First-principles data

We ran MS-PBEl on HfScNi2Al10 [No. 139] (remark: doubtful: it includes the strain energy of another functional's geometry) and found that its formation energy referenced to the P4/mmm phases of HfNiAl5 and ScNiAl5 is 0.262 meV/atom.